We ran HSE06 on a Si atom (bonded to 3 O at 1.63 to 1.64 Å and 1 Si at 2.46 Å; 1.4 Å from the defect's centre; 3.8 Å into the amorphous SiO2 from the interface) at an O vacancy (charge 0; 4.0 Å into the amorphous SiO2 from the interface) in a stack of SiO2 film on (11-20)-oriented 4H-SiC (remark: one small model of the interface) and found that its ground-state intrinsic atomic orbital charge q_IAO of Si is 1.40 e.